{"compound": "K1 Na5 O8 Sb2", "space_group": "P2, No. 3", "method": "DFT-PBEsol", "ΔHf [eV per atom]": -1.72}
{"compound": "B2 CoFe", "space_group": "Pm-3m", "system": "(110) surface, 8.0 Å film", "method": "MEAM (force field)", "surface energy σ [J m-2]": 2.46}
{"compound": "ordered In0.5Ga0.5S", "space_group": "P6_3mc, No. 186", "system": "2D slab, 2-layer stack", "method": "WC", "calculated band gap Eg [eV]": 1.38}
{"compound": "Cu3 Ni2", "system": "film with its surfaces parallel to the (001) planes, ~13 Å thick ({110} of the parent cubic lattice)", "method": "DFT-PBE", "net magnetic moment μ [μB per atom]": 0.04}